Q: What does HSE06 + spin-orbit coupling give for the In₀.₁₂₅Ga₀.₈₇₅As₀.₄₃₇₅P₀.₅₆₂₅/Ge interface, strained to Ge (110)?
A: The E_v(In₀.₁₂₅Ga₀.₈₇₅As₀.₄₃₇₅P₀.₅₆₂₅) - E_v(Ge) is -0.767 eV, the calculated bandgap of In₀.₁₂₅Ga₀.₈₇₅As₀.₄₃₇₅P₀.₅₆₂₅ is 1.62 eV and the calculated bandgap of Ge is 0.716 eV.